PBEsol run on OH-terminated α-cristobalite SiO2(101) with 4.9 single Si-OH groups per nm², band of the wag of NH2 bonded to Hf (mixed with the Hf-N stretch of NH2 bonded to Hf; one mode per cell) at the reacting site after the step O-HfCl3* + NH3 → O-HfCl2(NH2)* + HCl (earlier: HfCl4 binds at O-H and loses Cl as HCl), supercell cross-section 1.6 nm² (remark: not checked against measurements; the product may have lower forms; less sure, as it couples to atoms that were held; rough, from few k-points) finished: per-cell infrared absorption intensity summed over x and y in the surface plane = 160 km/mol
PBEsol run on H-terminated Si(100)-(2×1) (one H per dimer atom), band of the antisymmetric Hf-Cl stretch of Cl bonded to Hf (2 modes per cell) at the reacting site after the step Si-H* + HfCl4 → Si-HfCl3* + HCl, supercell cross-section 1.2 nm² (remark: not checked against measurements; the product may have lower forms) finished: surface-normal component of the infrared intensity per cell = 0.8 km/mol